Within DD-PBE0 on HSE06 geometries, Mo on Ga's site in β-Ga2O3 (space group C2/m) (charge 0, spin 3/2, on the Ga site with 6 O at a mean 2.00 Å, about Cs symmetry, nucleus: Mo with 6 O at 2.06 to 2.13 Å, part of the defect and with the most spin) (remark: transition-metal guests' couplings missed their lab check; the orbital term is left out, and may be large) is found to have an a_iso for molybdenum-95 of 93.2 MHz and a molybdenum-95 axial hyperfine coupling b (A∥ = a + 2b) of 1.13 MHz.